First-principles data

crystal & symmetry & theory & total magnetic moment per atom [Bohr magnetons per atom] \\
\hline
orthorhombic AgCoZn6 & #25 & DFT-r2SCAN & 0.0 \\
Zr2CoGe & Pmn21 & DFT-r2SCAN & 0.0 \\